DFT results

At the RPBE on rescaled r²SCAN geometries level, an extra O atom in amorphous Ru72B28 (in one cell, at the highest saddle of the easiest endless path, with nearby atoms B 1.41, Ru 2.00, Ru 2.13, Ru 2.33, Ru 2.45 Å away, without zero-point energy) (remark: not checked against measurements; for H in metallic glasses such barriers are mostly above the measured ones; a learned potential made the glass) shows an overall activation barrier per atom for permeation from triplet O2 in the gas phase of 1.36 eV and an Ea for diffusion of 1.49 eV.
According to RPBE on rescaled r²SCAN geometries, an extra N atom in amorphous TaN (in one cell, at the highest saddle of the easiest endless path, with nearby atoms Ta 1.96, Ta 2.29, Ta 2.36 Å away, without zero-point energy) (remark: not checked against measurements; exchange with the host's own atoms wasn't searched, and may be easier; for H in metallic glasses such barriers are mostly above the measured ones; a learned potential made the glass) has an Ea for permeation from N2(g) per atom of 1.32 eV.